First-principles data

orthorhombic MgCaNa2Sb2 (space group #26) | r2SCAN+rVV10 shifted to the HSE06 gap | n_a(589 nm) 3.74 | refractive index along the b axis at 589 nm 3.60 | c-axis refractive index at 589 nm 3.63
tetragonal Sn4Pt3NiSr2 (space group #115) | DFT (r2SCAN) | Sn 5p PDOS per atom integrated over occupied states 3.0 | occupied Sn 5p band center relative to the Fermi level -3.20 eV
monoclinic SnAg5 (space group #5) | DFT (r2SCAN) | shear modulus 20.6 GPa | Young's modulus (Y) 57.6 GPa | ν 0.40 | D_calc 9.98 g/cc | bulk modulus (K) 93.9 GPa | universal anisotropy index A^U 0.96
rhombohedral Cu3S2 (space group #155) | DFT (r2SCAN) | local magnetic moment on Cu 0.17 Bohr magnetons | local magnetic moment on S 0.14 Bohr magnetons